Calculated properties

According to r2SCAN meta-GGA, tetragonal Ba2NbO6Y [P4/mmm, No. 123] (remark: doubtful) has a mean electron effective mass of 0.51 m_e.